We ran r2SCAN on Sc3Ga2 [P4/mbm] and found that its states at the Fermi level is 0.67 per eV per atom. We ran r2SCAN on ZrRhZnIn [F-43m] and found that its states at the Fermi level is 0.38 per eV per atom. We ran r2SCAN on Y2ZrPd9 [P4/mmm] and found that its states at the Fermi level is 0.24 per eV per atom. When ScCrPt4Ga2 [P4/mmm] is calculated with r2SCAN, the states at the Fermi level is 0.13 per eV per atom. When BaMg2In3 [Cmcm] is calculated with r2SCAN, the states at the Fermi level is 0.56 per eV per atom. When Zr2Se2S [C2/m] is calculated with r2SCAN, the states at the Fermi level is 0.50 per eV per atom. When Y2Cu15Al2 [R-3m] is calculated with r2SCAN, the states at the Fermi level is 0.49 per eV per atom. We ran r2SCAN on YMn6Ga6 [Imm2] and found that its states at the Fermi level is 0.49 per eV per atom. We ran r2SCAN on Sc11Pd4Al9 [Cmmm] and found that its states at the Fermi level is 0.47 per eV per atom. We ran r2SCAN on YPtAu2 [Cmcm] and found that its states at the Fermi level is 0.32 per eV per atom. When LiPdAu2O4 [C2/m] is calculated with r2SCAN, the states at the Fermi level is 0.41 per eV per atom. We ran r2SCAN on ScNbB3 [Cmcm] and found that its states at the Fermi level is 0.29 per eV per atom. We ran r2SCAN on Mg5Al [P-62m] and found that its states at the Fermi level is 0.45 per eV per atom. When ThP7 [P2_12_12_1] is calculated with r2SCAN, the states at the Fermi level is 0.11 per eV per atom. We ran r2SCAN on ScZnAlGe2 [P3m1] and found that its states at the Fermi level is 0.17 per eV per atom. When MnPd7Sb2As2 [I4/mmm] is calculated with r2SCAN, the states at the Fermi level is 0.38 per eV per atom. When Ag6InO8(NO3) [Fmm2] is calculated with r2SCAN, the states at the Fermi level is 0.35 per eV per atom. We ran r2SCAN on Sc5PdPt4 [P4/mmm] and found that its states at the Fermi level is 0.54 per eV per atom. When MoNi6Cu [P4/mmm] is calculated with r2SCAN, the states at the Fermi level is 0.68 per eV per atom. We ran r2SCAN on gamma′-NbCo3 and found that its states at the Fermi level is 0.67 per eV per atom. When Ta3W2Ir [P4/mmm] is calculated with r2SCAN, the states at the Fermi level is 0.71 per eV per atom. When Y10Sb3Se7 [C2/m] is calculated with r²SCAN+rVV10, the states at the Fermi level is 0.44 per eV per atom. When LaRhIrGa2 [I-4m2] is calculated with r2SCAN, the states at the Fermi level is 0.42 per eV per atom. We ran r2SCAN on TiPtZn2 [F-43m] and found that its states at the Fermi level is 0.38 per eV per atom.